{"compound": "(101) surface of α-cristobalite SiO2 with 4.9 Q³ silanols/nm²", "system": "band of the Si-O stretch of OH bonded to Hf and Si (mixed with the C-C stretch of CH3 bonded to C; one mode per cell) at the reacting site after the step O-H* + Hf(OiPr)4 → O-Hf(OiPr)3* + iPrOH, lateral cell size 1.6 nm²", "method": "rev-vdW-DF2", "remark": "such values missed their lab check in r2SCAN+rVV10; the product may have lower forms", "harmonic frequency [cm-1]": 841}